Within r2SCAN, AgNb (space group Pmma) (same cell size and shape as NbRh) is found to have a DOS within ~0.2 eV of E_F of 0.630 states/eV per atom and an average v_F of 5.003 10⁵ m/s. Cu₃Ag₂ (space group R-3m) was studied in AM05, where its DOS within ~0.2 eV of E_F equals 0.289 states/eV per atom.